Within r2SCAN+rVV10, Li7Cr2O2F9 (space group C2/m) is found to have a largest site-resolved magnetic moment of 2.36 Bohr magnetons, a magnetization of 0.00 T and a ferromagnetic stabilization energy relative to the lowest competing magnetic order of -20 meV per magnetic atom.
Within r2SCAN+U, Ba4Fe3O10 (space group Cmce) (remark: the magnetic order is undecided) is found to have a largest site-resolved magnetic moment of 3.52 Bohr magnetons, a magnetization of 0.61 T, a magnitude of the spin polarization at the Fermi level of 89 % and a ferromagnetic stabilization energy relative to the lowest competing magnetic order of 0.4 meV per magnetic atom.
V2NiB6 (space group P6/mmm) was studied in r2SCAN, where its largest site-resolved magnetic moment equals 0.44 Bohr magnetons, its magnetization equals 0.00 T, its magnitude of the spin polarization at the Fermi level equals 0.0 % and its ferromagnetic stabilization energy relative to the lowest competing magnetic order equals -4 meV per magnetic atom.
Within r2SCAN, Ba3Sb (space group I4/mmm) is found to have a largest site-resolved magnetic moment of 0.07 Bohr magnetons, a magnetization of 0.02 T, a magnitude of the spin polarization at the Fermi level of 18 % and a ferromagnetic stabilization energy relative to the lowest competing magnetic order of 24 meV per magnetic atom.
LaYMn2O6 (space group R3) was studied in r2SCAN, where its largest site-resolved magnetic moment equals 3.53 Bohr magnetons, its magnetization equals 0.80 T, its magnitude of the spin polarization at the Fermi level equals 100 % and its ferromagnetic stabilization energy relative to the lowest competing magnetic order equals 26 meV per magnetic atom.
Within r2SCAN, URhIn4Ga (space group P4/mmm) is found to have a largest site-resolved magnetic moment of 2.53 Bohr magnetons, a magnetization of 0.00 T, a magnitude of the spin polarization at the Fermi level of 0.0 % and a ferromagnetic stabilization energy relative to the lowest competing magnetic order of -451 meV per magnetic atom.
Within r2SCAN+U, NiFe2O4 (space group P4_122) is found to have a largest site-resolved magnetic moment of 3.94 Bohr magnetons, a magnetization of 0.32 T and a ferromagnetic stabilization energy relative to the lowest competing magnetic order of -208 meV per magnetic atom. Experiment gives NiFe2O4 (inverse spinel, Fd-3m) an ordered moment of 4.73 μB (for Fe, octahedral B site, neutron diffraction). Experiment gives NiFe2O4 (trevorite, Fd-3m) a saturation magnetisation of 0.339 T.
Within PBE, MnCo3N (space group Pm-3m) is found to have a largest site-resolved magnetic moment of 3.68 Bohr magnetons, a magnetization of 1.73 T, a magnitude of the spin polarization at the Fermi level of 3 % and a ferromagnetic stabilization energy relative to the lowest competing magnetic order of 85 meV per magnetic atom.
Within r2SCAN+U, Li2FeSiO4 (space group Pc) is found to have a largest site-resolved magnetic moment of 3.32 Bohr magnetons, a magnetization of 0.00 T and a ferromagnetic stabilization energy relative to the lowest competing magnetic order of -3 meV per magnetic atom.
Within r2SCAN+U, CsLaFeO3 (space group P63/mmc) is found to have a largest site-resolved magnetic moment of 3.24 Bohr magnetons, a magnetization of 0.00 T and a ferromagnetic stabilization energy relative to the lowest competing magnetic order of -5 meV per magnetic atom.
Within PBE, FeAu2Be (space group P4mm) is found to have a largest site-resolved magnetic moment of 2.32 Bohr magnetons and a magnitude of the spin polarization at the Fermi level of 18 %.
Within r2SCAN, Mn2Ni3Si3 (space group P63/mcm) (remark: the magnetic order is undecided) is found to have a largest site-resolved magnetic moment of 3.51 Bohr magnetons, a magnetization of 0.84 T, a magnitude of the spin polarization at the Fermi level of 22 % and a ferromagnetic stabilization energy relative to the lowest competing magnetic order of 1 meV per magnetic atom.